Simulation summary

[rev-vdW-DF2//r2SCAN+rVV10] LaF3 (0001) surface, reaction LaH2* + F* + H2(g) → LaH3* + HF(g) at a top La atom (originally bonded to 9 F), 1.33 nm² surface cell (remark: not checked against measurements): reaction energy ΔE for taking up the ligand = 2.27 eV
[HSE06] O vacancy plus added NH near the interface between amorphous SiO2 and the amorphous InGaZnO4 beneath it, 1.3 Å deep in a-InGaZnO4, measured from interface 1 (remark: one site in one model; a metastable level; the passivant doesn't stay bonded at the defect; includes a wider rearrangement of the stack; this method missed its lab check): E(+3/+2) − E_V, with E_V of amorphous InGaZnO4 = 1.23 eV, E(+2/+1) − E_V, with E_V of amorphous InGaZnO4 = 1.47 eV
[rev-vdW-DF2] the reaction cyclo[C(CH2CH3)CH2CH2CHCHCH]* → cyclo[C(CH2CH3)CH2CHCHCHCH]* + H* on Mo(111) (remark: this method missed its lab check): energy barrier for the surface reaction from the adsorbed initial state = 0.29 eV, saddle-point energy with respect to the gaseous reactant = -2.27 eV
[r2SCAN] 3C-SiC (F-43m) with Sb on 1.56% of the Si sites (7.6×10²⁰ cm⁻³), periodic array of neutral dopants, at the undoped r2SCAN lattice, no spin-orbit coupling (remark: not checked against measurements): Fermi energy measured from the bottom of the conduction band = 0.417 eV
[RPBE-D3//r2SCAN+rVV10] EtSH adsorbed on bare β-Ga2O3(010), coverage 0.73 per nm², reacted: split into C2H5S (on Ga) and H (on O), 1 S-H bond opened (remark: not checked against measurements; the surface is metastable, as it has a lower form; other products may be lower): reactive adsorption energy from the gas (negative if exothermic) = -2.56 eV
[HSE06] an adatom of I on free-standing monolayer h-BN (remark: the conduction band edge is a weakly bound state; such values missed their lab check): trap depth E_c − E_t (+/0) = 6.02 eV, trap depth E_c − E_t (0/−) = 2.89 eV
[PBEsol on r2SCAN+rVV10 geometries] Gd in place of Hf at the 180° domain wall on (010) in polar orthorhombic (Pca21) Hf0.5Zr0.5O2, with the tetragonal pattern kept and the polar layers in register, cations ordered in planes that alternate along c, charge -1, defect at (0, 0, 0) of the non-polar parent's cell, one defect per 53 Å² of wall (remark: not checked against measurements; the wall is held partway through a step, so it depends on the defects' spacing; uncorrected for its images' field, which can attract the wall): domain-wall binding energy of the defect (positive = bound) = 0.164 eV
[LDA] wurtzite Al0.67Sc0.33N with 4.17% In on the cation sublattice, zero stress, one Al30Sc16In2N48 special quasirandom structure (SQS) (remark: not checked against measurements): cell parameter a = 3.260 Å, lattice constant c = 4.958 Å
[transition-state theory on rev-vdW-DF2//r2SCAN+rVV10 (no better than guessing on published processes)] model Cu native oxide (Cu2O(100), [μ-OH] = 5.6 nm⁻²) vs. a-SiO2 ([OH] = 4.1 nm⁻²), initial uptake of MoCl5 after the inhibitor trimethoxy(propyl)silane (100 Pa; a full layer wherever it stays), p_precursor = 10 Pa (remark: this method missed its lab check on sticking probabilities; first steps on ideal surfaces, not a film's selectivity; one patch of a glass that a learned potential made; the slab has a lower form; this approach missed its lab check on selectivity; uptake on SiO2 may be too low; uptake on oxidised Cu may be too high): log₁₀(r(oxidised Cu)/r(SiO2)), T = 250 °C = 2.0, log₁₀(r(oxidised Cu)/r(SiO2)), T = 400 °C = 2.5, log₁₀(r(oxidised Cu)/r(SiO2)), T = 550 °C = 2.8
[transition-state theory on r2SCAN+rVV10] amorphous Al2O3 surface with an OH density of 7.2 nm⁻², reaction O-[C4H12NSi]* + MoO2Br2 → O-MoOBr2(O[C4H12NSi])* at a full inhibitor layer of bis(dimethylamino)dimethylsilane (bound by SiMe2(NMe2)2 + H* → SiC4H12N* + C2H7N; 1.8 per nm²), at a gas pressure of 10 Pa, in a 1.11 nm² simulation cell (remark: not checked against measurements; from a constrained structure, not a true saddle; one patch of a glass that a learned potential made; the slab has a lower form; with estimated vibrations): log10 of the frequency factor for reaction of the adsorbed molecule in s⁻¹ at 400 °C = 13.2, decadic logarithm of the rate coefficient in s⁻¹ for reaction out of the adsorbed state at 400 °C = -5.2
[r2SCAN+rVV10] Ce-alloyed polar Pca2₁ HfO2 with Ce on 6.25% of cation sites, (111) thin film under -1% epitaxial strain, equal biaxial, one Hf30Ce2O64 SQS supercell, single-domain, Cartesian 1 along the longest lattice vector of the polar cell, 3 along +P with fluorite as the zero of polarization (remark: not checked against measurements): second-order elastic constant C44 = 97 GPa, second-order elastic constant C55 = 98 GPa, second-order elastic constant C66 = 138 GPa
[DD-PBE0] self-trapped-hole peroxide state (q = +2) in a-In-Ga-Zn-O with In:Ga:Zn = 5:1:3, localized within a few Å of a VBM O site, initially with d(O–Zn) = 1.90, 1.94, 1.95 Å and d(O–In) = 2.64 Å (remark: a learned potential made the glass; not checked against measurements, and a related check on crystals missed; a single hole may be bound too weakly; one site in one model): effective Hubbard correlation energy U of the defect = -0.44 eV
[r2SCAN+rVV10] HBr adsorbate on the clean (111) surface of rhodium, molecular adsorbate, areal density 1.01 nm⁻² (remark: at best metastable, as a reacted form is lower in r2SCAN+rVV10): shortest Br_ads–Rh_surf bond distance = 2.57 Å, maximum adsorption-induced Br–H bond length change = 0.021 Å
[DD-r2SCAN] beta-Si3N4, O(i)–Si(N), lowest-energy structure taken separately for each charge (remark: not checked against measurements): relaxation volume ΔV_rel of the -3 charge state, Fermi energy at the valence band edge = 10.3 Å3, relaxation volume in charge state -3 with the Fermi level at the conduction band minimum = 3.5 Å3, change in formation energy per unit tensile biaxial strain in the (001) plane for charge state -3 with the Fermi level at the valence band maximum = -158 meV/%, lowest slope of formation energy vs. tensile strain among defect orientations, uniaxial stress along [100], charge -3, Fermi level at the valence band maximum = -252 meV/%, strain coefficient of the formation energy (tension positive) for uniaxial loading along [100] with free lateral relaxation, most positive over orientations, charge -3, Fermi level at E_V = 130 meV/%
[PBEsol] anatase TiO2:Al (2 Al replacing Ti, 1 O vacancy, 8-formula-unit cell), lowest arrangement found, (001) film at -2% biaxial strain, space group P-1 (remark: not checked against measurements; the anatase cell is partly reconstructed; functionals give different forms of the anatase cell; its symmetry isn't settled): strain energy with respect to the stress-free structure = 13.5 meV per formula unit, mean in-plane stress (positive for tension) = -3.9 GPa
[r2SCAN+rVV10//rev-vdW-DF2] SiN_ads → N_ads + Si_ads on Al3Ti(110), Al-terminated (remark: the same calculation in rev-vdW-DF2 missed its lab check): energy barrier for the surface reaction from the adsorbed initial state = 0.54 eV